According to LAK with a full core hole on r2SCAN geometries, an O atom (of a hydroxyl; neighbours Ga at 1.87 Å (which has 4 O), Zn at 2.09 Å (4 O), Zn at 2.09 Å (4 O); H at 1.000 Å; 1.0 Å from the defect) at interstitial H (charge +1; as a hydroxyl; nearest metals Ga at 2.5 Å, Zn at 2.5 Å, Zn at 2.5 Å, Zn at 2.6 Å and Ga at 3.0 Å) in InGaZnO₄ in the amorphous state (broadened by 1 eV, energy scale aligned to the experimental peak of ZnO) (remark: not checked against measurements; a learned potential made the glass) has a peak cross-section of the O K-edge absorption (the only peak) of 1.71 Mb.